Calculated properties

| Crystal | System | Method | Result |
|---|---|---|---|
| the reactant complex of the gas-phase ligand exchange ZrCl4 + In(CH3)3 → Zr(CH3)Cl3 + In(CH3)2Cl | singlet | ωB97X-D3(BJ) | In-Cl bond distance (bond that forms during the reaction) 2.60 angstrom; Mayer bond order of the new In–Cl bond made by the reaction 0.41 |
| first-order saddle point on the gas-phase ligand-exchange pathway from MoOCl<sub>4</sub> + In(CH<sub>3</sub>)<sub>3</sub> to MoO(CH<sub>3</sub>)Cl<sub>3</sub> + In(CH<sub>3</sub>)<sub>2</sub>Cl | singlet-state reaction | ωB97X-D3(BJ) | interatomic distance R(In-Cl) of the incipient bond 2.60 angstrom; Mayer bond order (MBO) of the In–Cl bond being formed 0.27 |